First-principles data

The coherent twin boundary on (112) in V (Im-3m) (after sliding sideways from the ideal structure, under 3% tensile strain along the plane's normal, counting the work against that constant stress) was studied in PBEsol on r2SCAN geometries (remark: not checked against measurements), where its fault energy per unit area equals 244 mJ/m².
The etch step CHF3(g) → CHF2 (on 1 O) + F (on 1 Ga) (CHF3 breaking its C-F bond) on bare a-InGaZnO4 (surface area of 1.16 nm² per cell) was studied in transition-state theory on r2SCAN+rVV10 (remark: not checked against measurements; a lower path may exist; one patch of a glass that a learned potential made), where its log10(rate/s⁻¹) per free site, from the gas at 1 Torr and 250 °C equals -9.1, its log10(rate/s⁻¹) per free site, from the gas at 1 Torr and 600 °C equals -4.3, its log10 k_ads→TS (s⁻¹) at 25 °C, adsorbed state as reactant equals -18.9, its log10 k_ads→TS (s⁻¹) at 250 °C, adsorbed state as reactant equals -5.2 and its log10 k_ads→TS (s⁻¹) at 600 °C, adsorbed state as reactant equals 2.1.